Calculated properties

1. amorphous In-Ga-Zn oxide (In:Ga:Zn = 1:2:1), Ga atom (bonded to 4 O at 1.83 to 1.85 Å), defect-free, quenched sample 5: DFT-r2SCAN (remark: such values missed their lab check; a learned potential made the glass; the sign means little, as η is near 1) ⁷¹Ga quadrupolar coupling constant C_Q 11.9 MHz, asymmetry η_Q of the quadrupole coupling tensor 0.91
2. a-GaZnO (Ga:Zn = 1:1), Ga atom (bonded to 4 O; 3.97 Å from the defect) at interstitial H (charge -1; as a hydroxyl; nearest metals Zn at 2.2 Å, Ga at 2.5 Å, Zn at 2.5 Å, Zn at 2.7 Å and Ga at 3.0 Å): DFT-r2SCAN (remark: such values missed their lab check; a learned potential made the glass; metals trap two of the electrons; the sign means little, as η is near 1) ⁷¹Ga quadrupolar coupling constant C_Q -16.5 MHz, asymmetry η_Q of the quadrupole coupling tensor 0.93
3. a-InGaO (In:Ga = 1:5), Ga atom (bonded to 4 O at 1.82 to 1.89 Å) (the 4th highest in coupling of 5 such), defect-free, quenched sample 6: HSE06 on r²SCAN geometries (remark: such values missed their lab check; a learned potential made the glass) ⁷¹Ga quadrupolar coupling constant C_Q -15.8 MHz
4. a-InGaO (In:Ga = 1:2), Ga atom (bonded to 4 O; 3.13 Å from the defect) at an O vacancy holding two H (charge +2; as one H on metal and a hydroxyl; the missing O was bonded to 3 Ga; nearest metals Ga at 1.8 Å, Ga at 2.3 Å, Ga at 2.7 Å, Ga at 3.0 Å and Ga at 3.0 Å): LAK on r²SCAN geometries (remark: such values missed their lab check; a learned potential made the glass) ⁷¹Ga quadrupolar coupling constant C_Q -14.8 MHz